Computed values

formula; space group; theory; remark; result
cubic Mn2SiO4; Fd-3m, cubic; r2SCAN+U; -; magnetic moment 0.00 μB/atom
tetragonal ScRu2P2; I4/mmm, tetragonal; r2SCAN; -; "density 7.00 g/cm³; energy above competing phases -10 meV/atom; cohesive energy 5.72 eV/atom; states at Fermi level 0.36 per eV per atom"
monoclinic RbMn3CrO8; P2/m, monoclinic; r2SCAN+rVV10; the magnetic order is undecided; magnetic moment 0.46 μB/atom
tetragonal Cs4Pb9; I4mm, tetragonal; PBE; -; volume 49.7 Å³/atom
orthorhombic Cs2HgSn; Cmcm, orthorhombic; PBE; -; formation energy -0.28 eV/atom
tetragonal Gd2MgSb4; P-4m2, tetragonal; r2SCAN+rVV10; -; magnetic moment 0.00 μB/atom
orthorhombic Cs2Be2(SO4)3; Imm2, orthorhombic; r2SCAN; -; calculated band gap 5.58 eV
cubic ThMnCo4; F-43m, cubic; r2SCAN; -; volume 14.5 Å³/atom
monoclinic LiAuCr2O4; Cm, monoclinic; r2SCAN+U; -; volume 10.5 Å³/atom
tetragonal LiTl2AlF6; P4/mmm, tetragonal; r2SCAN; -; magnetic moment 0.00 μB/atom
DyGaO3; Pnma; HSE06; -; formation energy -2.85 eV/atom
rhombohedral NiMnSe2; R3m, rhombohedral; r2SCAN+rVV10; -; magnetic moment 0.79 μB/atom
hexagonal LaNiCu3Zn; P-6m2, hexagonal; r2SCAN; -; magnetic moment 0.00 μB/atom
Ti3Nb2C; I4/mmm; r2SCAN; -; magnetic moment 0.00 μB/atom
TiNiSi-type ScRuSi; -; r2SCAN; -; "shear modulus 57.6 GPa; Young's modulus 154 GPa"
LiNp3Sb5; P63/mcm; r2SCAN+rVV10; the magnetic order is undecided; "largest atomic moment 3.69 μB; magnetisation 0.18 T; size of the spin polarisation at Fermi level 11 %; lead of parallel spins over the best other order -1 meV per magnetic atom"